- Mg3BN3 (P4/mmm): HISS (remark: without LO-TO splitting) top zone-centre optical mode 1842 cm⁻¹
- ordered Zn0.5Hg0.5S0.25Se0.25Te0.5 (Fmm2): PET-OMAD-S (machine-learned potential) G_Hill 16.81 GPa, modulus of elasticity (Hill average) 45.43 GPa, highest Gamma-point phonon wavenumber of the calculated cell 261.6 cm⁻¹, ΔE_mix vs. I-42m Hg4SSeTe2 and I-42m Zn4SSeTe2 13.00 meV/atom, Poisson's ratio from the Hill-averaged bulk and shear moduli 0.351, polycrystalline P-wave velocity 3.274 km s⁻¹
- TiNbC2 (Pmmn): HSE06 hybrid DFT lowest q = 0 optical phonon frequency ν_opt (minus sign if imaginary) 169.1 cm⁻¹
- ordered Mg0.8Cd0.2O (C2/m), keeping the Mg4ZnO5 lattice: LAK theoretical direct gap E_g,dir 4.829 eV
- ordered Cd0.125Hg0.5Zn0.375Te (R3m): HSE06 hybrid DFT average electron effective mass 0.05 mₑ
- VZrC (Cmmm), keeping the TiVC lattice: AM05 electronic DOS in a window of about ±0.2 eV centered on the Fermi energy 0.542 states/eV per atom
- ordered Ga0.5Al0.5P0.25As0.75 (Fmm2): revPBE0+SOC V/N 22.5 A^3/atom
- Nb2WTaS8 (P3m1): HSE06+D3(BJ) electronic DOS in a window of about ±0.4 eV centered on the Fermi energy 0.433 states/eV per atom